a mean-field microkinetic model on r²SCAN+rVV10//rev-vdW-DF2 (worse than guessing on published processes) run on Ir(acac)(CO)2/HI thermal ALD of Ir on Ir(111) with an additional H2 pulse after the HI step of each cycle, doses: 10 Pa for 2 s then 100 Pa for 10 s then 100 Pa for 10 s, with 5 s purges, acac: acetylacetonate (remark: this model missed its lab check; the model has no sink for the precursor's carbon, so any that stays limits growth; unlimited, CVD-like growth from an endless supply of gas, with solid C favoured) finished: net per-cycle Ir growth at 400 °C = 10 atoms/nm²